First-principles data

Within B2GP-PLYP-D3(BJ)//ωB97X-D3(BJ), the gas-phase dissociation HfF4(py) → HfF4 + pyridine (py: pyridine) (remark: not checked against measurements) is found to have a bond dissociation energy (BDE) at 0 K of 1.21 eV.